With r2SCAN+rVV10, we obtain for BaSrMgAs2 (Cmc21) (at 300 K) a phonon frequency below which 50% of the heat is carried of 39 cm-1 and a phonon frequency below which 90% of the heat is carried of 99 cm-1.